First-principles data

| Crystal | Space group | System | Method | Remark | Result |
|---|---|---|---|---|---|
| Sn$_2$TaTi$_3$ | P$\bar{3}$m1 | neutral vacant Ta site (VTa), 54-site supercell | PBEsol | - | near-Fermi-level density of states (DOS, window half-width ≈ 0.4 eV) 0.839 states/eV per atom |
| MnWTa$_2$ | P4/mmm | - | PBEsol | - | near-Fermi-level density of states (DOS, window half-width ≈ 0.2 eV) 0.567 states/eV per atom; average band velocity magnitude at E$_F$ 5.116 10⁵ m/s; G$_H$ 96.06 GPa; Young's modulus (Voigt–Reuss–Hill average) 256.3 GPa; elastic stiffness c11 412.2 GPa; elastic stiffness c12 192.2 GPa |
| Ga$_3$AlTeSeS$_2$ | Cm | - | rev-vdW-DF2 | - | strong-absorption edge at α = 10 × 10⁴ cm⁻¹ 2.453 eV; reflectance at 589 nm 30.14 %; refractive index at 589 nm 3.427; extinction coefficient k at 589 nm 0.159; refractive index at 193 nm 1.515; extinction coefficient k at 193 nm 2.349 |
| Sn$_2$Rh$_2$Sr | P4/nmm | (100)-oriented surface, film 9.0 angstroms in thickness | optPBE-vdW | - | near-Fermi-level density of states (DOS, window half-width ≈ 0.2 eV) 0.630 states/eV per atom |
| Pd$_4$Ti | I4/m | (001)-oriented surface, film 5.8 angstroms in thickness | LDA | doubtful: it includes the strain energy of another functional's geometry | γ$_{surf}$ 2.3 J/m^2 |
| Rh$_6$Mn$_2$B | Fm$\bar{3}$m | (111)-oriented surface, film 8.9 angstroms in thickness | r2SCAN | - | vacuum work function 4.8 eV |
| Cs3RbK2Sb2 | P3m1 | Ba substituting for K (site 1 of 2), 1 in 8 | MACE-MPA-0+D3(BJ) (machine-learned potential) | - | ΔE$_{sub}$ -0.7 eV |
| MoWS$_4$ | Pc | ultrathin sheet, 2 monolayers | LDA | - | electron affinity 4.3 eV |